First-principles data

Task: estimate the r2SCAN meta-GGA result for an O atom (bonded to 2 In, 1 Ga and 1 Zn; 2.96 Å from the defect) at an O vacancy holding two H (charge +2; as one H on metal and a hydroxyl; the missing O was bonded to 2 In and 2 Zn; nearest metals In at 1.9 Å, Zn at 2.1 Å, Zn at 2.2 Å, Ga at 3.1 Å and In at 3.2 Å) in amorphous phase of In-Ga-Zn-O with 1:1:4 cation stoichiometry (remark: not checked against measurements; a learned potential made the glass; without the cell's charged background, about 0.2 eV higher per unit of positive charge; with the core hole its sign may differ).
Answer: O 1s binding energy shift without final-state effects, relative to the O average in the defect-free film 0.11 eV and initial-state O 1s core-level binding energy shift relative to the same atom in the defect-free structure 0.10 eV

Q: What does RPBE//rev-vdW-DF2 give for CH3CH2O on C2H5-precovered Ru(0001) (4.9 C2H5/nm²) (1.02 nm² surface supercell) (remark: the same calculation in rev-vdW-DF2 missed its lab check on clean surfaces; the layer has a lower arrangement that the search missed; the search may have missed a lower arrangement of the layer)?
A: The formation energy referenced to gas-phase CH4, H2O and H2 is 2.54 eV and the ΔΔE_ads vs. clean surface (positive = weaker binding) is 0.70 eV.

Task: estimate the RPBE//r2SCAN+rVV10 result for the reaction SiH2(g) + Cl* → SiH2Cl* (insertion in a surface bond) at a surface Ge atom on chlorine-passivated germanium (001) surface with 2×1 periodicity (surface cell area 2.56 nm²) (remark: not checked against measurements; a barrierless path may exist; a lower path may exist; a structure isn't fully relaxed; other bonds change too).
Answer: transition-state energy relative to the separated reactants -0.23 eV

Q: What does PBEsol ΔSCF on r2SCAN+rVV10 geometries give for a surface O atom (bonded to 2 Ga, and to Al of the adsorbate; 0.4 Å above the adsorbate-free surface's top heavy atom) beside reacted AlMe3 (split into C2H6Al (on Ga and O) and CH3 (on Ga)) on adsorbate-free β-Ga2O3(010) (adsorbate coverage of 0.73 per nm²) (remark: its lab check passed, but had no case like this; the surface is metastable, as it has a lower form; other products may be lower)?
A: The BE(O 1s) relative to E_vac of the surface prior to adsorption (single-line experimental calibration) is 537.78 eV and the O 1s CLS relative to the substrate component is 1.36 eV.

Q: What does transition-state theory on PBEsol with r2SCAN+rVV10's prefactor give for one Pt atom adsorbed on the Cu(110) slab with an applied equibiaxial tensile strain of 1.5% (remark: not checked against measurements)?
A: The rate constant k_hop(25 °C) per path, second easiest direction is 3.6e-23 s⁻¹, the rate constant k_hop(100 °C) per path, second easiest direction is 3.4e-16 s⁻¹, the rate constant k_hop(250 °C) per path, second easiest direction is 3.1e-08 s⁻¹ and the rate constant k_hop(400 °C) per path, second easiest direction is 0.00079 s⁻¹.

Q: What does HISS give for a near-interface V_Si at SiO2/4H-SiC(11-20) (3.8 Å into the 4H-SiC from interface 1, at a site bonded to 4 C, Fermi level at the VBM of 4H-SiC, against Si) (remark: one site in one model; the defect moves or rebonds away from this site; not checked against measurements)?
A: The E_f (q = +2) is 4.15 eV, the E_f (q = +1) is 5.43 eV and the E_f (q = 0) is 7.78 eV.

Task: estimate the r2SCAN with a full core hole result for an O atom (neighbours Ga at 1.83 Å (which has 4 O), Ga at 1.89 Å (5 O), In at 2.14 Å (5 O)) in a-In-Ga-O (cation ratio In:Ga = 1:5) (melt-quench model no. 4, without defects, 1 eV smearing, energy calibration from the experimental ZnO peak position) (remark: not checked against measurements; a learned potential made the glass).
Answer: oxygen K-edge photoabsorption cross section at peak 1 of 4 0.99 Mb, oxygen K-edge photoabsorption cross section at peak 2 of 4 0.94 Mb, σ_abs at the 3rd of 4 O K-edge peaks 0.60 Mb and O K-edge XAS peak cross-section (peak 4 of 4) 0.53 Mb

Task: estimate the rev-vdW-DF2 result for HI adsorbed on the Pt (111) facet (remark: this method missed its lab check on binding energies; some starts fell apart, so it may be short-lived).
Answer: harmonic-oscillator adsorption free energy at 10 Pa, 200 °C 0.32 eV, harmonic-oscillator adsorption free energy at 10 Pa, 300 °C 0.53 eV and harmonic-oscillator adsorption free energy at 10 Pa, 400 °C 0.74 eV

Q: What does PBE0-D3(BJ)/SMD//B3LYP-D4 give for the aqueous etch step in which HF and H3O⁺ together break the Si-O bond of the Sn-silicate cluster SiF3-OSn(OH)3 (associative reaction path, 1 M etchant as a preformed complex, 3 added explicit waters) (remark: this method missed its lab check; includes the metal's uptake of water; the metal may hold too few waters; forms with a further bridge, which can be much lower, were left out)?
A: The ΔG(separated reactants → reactant complex) at 25 °C is -49.2 kJ/mol, the relative Gibbs energy of TS1 (Si-F bond forming and H transfer, 25 °C, separated reactants taken as zero) is -23.5 kJ/mol, the relative Gibbs energy of intermediate 1 (adduct, 25 °C, separated reactants = 0) is -46.7 kJ/mol, the ΔG(separated reactants → TS2) at 25 °C (H transfer) is -26.8 kJ/mol, the ΔG of the second intermediate vs. separated reactants (adduct, 25 °C) is -37.0 kJ/mol and the ΔG‡ for Si-O bond formation via TS3 measured from the separated reactants at 25 °C is -25.4 kJ/mol.

Task: estimate the ωB97M-V/C-PCM//B3LYP-D4 result for Ge-Ge bond cleavage by HF in the germanium cluster model GeH2(GeH3)-GeH3 in water (no further explicit waters, etchant at 1 mol/L, direct path with no adduct) (remark: this method missed its lab check; the change with temperature is unreliable; ωB97M-V's barriers for Ge and SiGe are far above those from measured etch rates).
Answer: log10 k (Eyring, per bond, k in s⁻¹, 80 °C, 1 M etchant) -19.6

Q: What does optB86b-vdW on r2SCAN geometries give for vacancy-assisted palladium migration in WSi2 (space group I4/mmm) (occupying the Si lattice site, associated with a missing Si atom) (remark: the same calculation in r2SCAN missed its lab check; may not be converged with the cell's size)?
A: The activation energy of diffusion at a fixed vacancy concentration is 0.73 eV.

Task: estimate the r2SCAN meta-GGA result for an O atom (bonded to 2 In and 2 Zn; 3.76 Å from the defect) at interstitial H (charge -1; as a hydroxyl; nearest metals Zn at 2.6 Å, Zn at 2.7 Å, Ga at 2.7 Å, In at 2.8 Å and Ga at 2.9 Å) in amorphous phase of In-Ga-Zn-O with 1:3:2 cation stoichiometry (remark: such values missed their lab check; a learned potential made the glass; metals trap two of the electrons, and in HSE06 such forms are almost never as stable as charge +1).
Answer: oxygen-17 quadrupolar coupling C_Q -1.61 MHz and asymmetry parameter η of the electric field gradient tensor 0.84

Task: estimate the r2SCAN on HSE06 geometries result for the aluminum-fluorine pair (Al_Ga–F_i) in GaN (charge 0, spin 1/2, about Cs symmetry, nucleus: N with 3 Ga at 1.88 to 1.94 Å and 1 F at 2.10 Å, with the most spin) (remark: this charge is never the stable one; in a test radical the isotropic part was over 25% off the all-electron value).
Answer: isotropic ¹⁴N hfcc 58.6 MHz and ¹⁴N anisotropic hyperfine constant b (A∥ = a + 2b) 39.2 MHz

Q: What does r2SCAN meta-GGA give for a free-standing 0.17 nm thick (010) film of PdSi (space group Pnma) (1 monolayer, 300 K, transport along [001]) (remark: not checked against measurements; as cut, the layer is separate chains rather than a bonded sheet; partly reconstructed from the ideal cut)?
A: The width-normalized ballistic conductance is 1.87 G₀/nm, the specific ballistic conductance G_b/A is 0.842 ×10¹⁵ S/m², the conductance per unit cross section relative to bulk in the ballistic limit is 1.84 and the σ/σ_bulk in the constant relaxation time approximation with τ = τ_bulk is 0.846.

Q: What does ωB97M-V//ωB97X-D3(BJ) give for the product complex of the gas-phase protolysis Ti(N(CH3)2)3Cp + N2H4 → Ti(N(CH3)2)2(NH2NH)Cp + HN(CH3)2 (singlet) (remark: not checked against measurements)?
A: The H_rel (298 K, separated reactants as zero) is -48.8 kJ/mol.

Q: What does HSE06+D3(BJ) give for a missing Mo atom near the interface between an amorphous HfO2 overlayer and monolayer MoS2 (3.0 Å inside the 1L-MoS2 from interface 1, site with 6 bonds to S) (remark: one site in one model; the carrier is trapped on other atoms nearby)?
A: The net spin magnetic moment in charge state +3 is 1 Bohr magnetons, the d(S–S), shortest across the vacancy in the +3 charge state is 2.08 Å and the maximum on-site spin moment from Hirshfeld partitioning, on Mo, charge state +3 is 0.38 Bohr magnetons.